DFT results

amorphous In-Ga-Zn-O (In:Ga:Zn = 1:2:1), H atom (neighbours Ga at 1.54 Å (which has 3 O); nearest O at 2.57 and 2.80 Å) at an O vacancy holding one H (charge +1; as H on metal; the missing O was bonded to 1 In and 2 Ga; nearest metals Ga at 1.7 Å, In at 2.7 Å, Ga at 2.9 Å, Ga at 3.0 Å and Zn at 3.1 Å)
functional: LAK on r2SCAN geometries
remark: such values missed their lab check, which had only other elements; a learned potential made the glass
²H quadrupole coupling constant C_Q: 0.086 MHz
quadrupole asymmetry parameter η: 0.03

tetragonal (P42/nmc) ZrO2 with Y on 9.38% of the cation sites and V on 9.38% of the cation sites, stress-free, one quasi-random Zr26Y3V3O64 cell
functional: GGA-PBEsol
remark: the same calculation in r2SCAN+rVV10 missed its lab check; the polar phase is strongly distorted
E − E_Pca2_1: -39.2 meV per formula unit

prereaction complex for the ligand exchange WO$_2$Cl$_2$(g) + Ga(CH$_3$)$_3$(g) → WO$_2$(CH$_3$)Cl(g) + Ga(CH$_3$)$_2$Cl(g), singlet state
functional: PBE0-D3(BJ)//ωB97X-D3(BJ)
remark: not checked against measurements
enthalpy change from the free reactants at 298 K: -20.1 kJ/mol

Al/Nb co-substituted Pca2₁ HfO$_2$ (Al on 6.25% of cation sites, Nb on 6.25% of cation sites), (001) film, -2% biaxial strain, Hf$_{28}$Al$_2$Nb$_2$O$_{64}$ SQS cell, homogeneous polarization switching via Pbcm with O crossing the cation planes
functional: GGA-PBEsol
remark: the same calculation in r2SCAN+rVV10 missed its lab check; real films switch at far lower fields
intrinsic E$_c$ from the steepest slope of the path (forward): 16.5 MV/cm
theoretical intrinsic coercivity from the steepest slope of the polarization-reversal path, backward: 14.1 MV/cm

the transition state in the aqueous cleavage of the Si-H bond of Si(SiH3)3-H (a cluster model of silicon) by HF, no further explicit waters, etchant at 1 mol/L, direct path with no adduct; at this point: Si-F forms, Si-H breaks and H transfer
functional: ωB97M-V/SMD//B3LYP-D4
Wiberg bond order between the central Si and the leaving H: 0.35
intrinsic atomic orbital (IAO) charge on the Si center: 0.31 e
partial charge on the leaving hydrogen from intrinsic atomic orbital analysis: -0.03 e
Wiberg bond index of the forming Si–F bond: 0.16

amorphous phase of ZnSnO$_3$, reaction Zn-O + H2 → Zn-H + H-O of one molecule with one Zn-O bond, search over bonds of this kind, lowest result
functional: r2SCAN+rVV10
remark: this method missed its lab check on reaction energies; a learned potential made the glass; the search is unsure in glasses with a metal; reducing the cations instead may be far more favourable
product-state energy with the free molecule plus empty glass as the zero of energy (negative = more stable): 0.21 eV

H adatom on CO-precovered (9.6 per nm²), Si-terminated tetragonal WSi$_2$(112), in-plane cell area 1.24 nm²
functional: optB88-vdW//rev-vdW-DF2
remark: the same calculation in rev-vdW-DF2 missed its lab check on clean surfaces; the surface itself rearranges; the layer rearranges into a lower form than its reference; the search may have missed a lower arrangement of the layer; may include a further rebuilding of the surface; the layer is metastable
formation energy E$_f$ with respect to gaseous H$_2$: 1.76 eV
ΔΔE_ads vs. clean surface (positive = weaker binding): 2.34 eV

Ga$_2$O$_3$ (amorphous), Ga atom (bonded to 5 O; 3.69 Å from the defect) at an O vacancy (charge 0; the missing O was bonded to 3 Ga; nearest metals Ga at 1.6 Å, Ga at 1.8 Å, Ga at 2.1 Å, Ga at 3.1 Å and Ga at 3.3 Å)
functional: LAK on r2SCAN geometries
remark: such values missed their lab check; a learned potential made the glass; the sign means little, as η is near 1
⁷¹Ga QCC (C_Q): 17.1 MHz

amorphous In-Ga-Zn oxide (In:Ga:Zn = 2:3:1), O atom (bonded to 3 Ga; 2.52 Å from the defect) at interstitial H (charge -1; as H on metal; nearest metals In at 1.8 Å, Ga at 1.9 Å, In at 2.5 Å, Zn at 2.6 Å and In at 3.2 Å)
functional: HSE06 on r2SCAN geometries
remark: such values missed their lab check; a learned potential made the glass; usually not the lowest form at this charge
¹⁷O quadrupole coupling constant (C_Q): 4.73 MHz

Ru(0001) surface with a 1/4 ML p(2×2) oxygen adlayer in hcp hollow sites, Cl atom (bonded to Si; one of 2 alike) of intact adsorbed SiMeCl3, adsorbate coverage of 0.99 per nm²
functional: r2SCAN on r2SCAN+rVV10 geometries
remark: at best metastable, as a reacted form is lower
net Bader charge of the chlorine atom in the ground state: -0.74 e
highest minus lowest initial-state Cl 2p3/2 core-level shift (CLS) among like atoms: 0.07 eV

B-tantalum pentoxide, ruthenium in an interstitial position, chemical potentials referenced to the elemental phases
functional: HSE06 hybrid DFT
remark: a lower state may be missing; a hybrid suits this metal reservoir poorly; not checked against measurements
formation energy for E$_F$ in the middle of the band gap: -0.13 eV

Si vacancy with added 4 H near the interface of pseudomorphic Si0.5Ge0.5 on Si(001), distance from interface 1 into the Si: 3.4 Å
functional: HSE06 hybrid DFT
remark: one site in one model; not checked against measurements
E$_b$ relative to 4 free H atoms (positive if bound), at fixed charge q = 0: 12.08 eV
energy to remove 4 H atoms to the free-atom limit, Fermi level at the top of the Si$_{0.5}$Ge$_{0.5}$ valence band: 12.08 eV
binding energy vs. 4 free H atoms (bound if > 0), Fermi energy at the centre of the Si$_{0.5}$Ge$_{0.5}$ gap: 11.91 eV
binding energy relative to 4 free H atoms (positive if bound), Fermi level at the CBM of Si$_{0.5}$Ge$_{0.5}$: 11.18 eV

gas-phase oxygen transfer Ir(C2H4)(acac) + N2O → IrO(C2H4)(acac) + N2, acac: acetylacetonate
functional: ωB97X-D3(BJ)
newly formed Ir–O bond distance in product 1: 1.75 Å
first-product Mayer bond order for the newly created Ir–O bond: 1.79
charge on Ir in the first product from Hirshfeld population analysis: 0.31 e

gas-phase reaction between SiH(CH$_3$)$_3$ and SiCl$_2$ yielding the insertion product CH$_3$SiH(CH$_3$)SiCl$_2$CH$_3$
functional: ωB97M-V//ωB97X-D3(BJ)
κ$_{Eck}$ at 100 °C for the highest-lying TS: 1.1
κ$_{Eck}$ at 200 °C for the highest-lying TS: 1.1
κ$_{Eck}$ at 300 °C for the highest-lying TS: 1
κ$_{Eck}$ at 400 °C for the highest-lying TS: 1

aqueous cleavage of the Si-As bond of SiH2(OH)-AsH2 (a cluster model of arsenic-doped silicon) by OH⁻ with N(CH3)4⁺, 3 additional explicit water molecules, 1 M preassociated etchant, associative pathway
functional: PBE0-D3(BJ)/SMD//B3LYP-D4
remark: this method missed its lab check; the change with temperature is unreliable
per-bond log10 TST rate (rate in s⁻¹) for 1 M preassociated etchant at T = 80 °C: 3.6

hydroxylated hexagonal La$_2$O$_3$(0001) surface at a coverage of 10.0 OH nm⁻², surface O atom (bonded to 3 La, and to Al of the adsorbate; 0.8 Å below the adsorbate-free surface's top heavy atom) beside the adsorbed product of the step O-AlMe2* + H2O → O-AlMe(OH)* + CH4 (earlier: AlMe3 monomer binds at O-H and loses Me as CH4), adsorbate coverage of 0.83 per nm²
functional: r2SCAN ΔSCF on r2SCAN+rVV10 geometries
remark: its lab check passed, but had no case like this; one of several forms of this termination; the surface is metastable, as it has a lower form; the substrate's O line converged slowly; the product may have lower forms; a little less sure, as it converged slowly
O 1s CLS relative to the substrate component: 0.78 eV
final-state contribution to the O 1s core-level shift relative to the substrate peak: 0.65 eV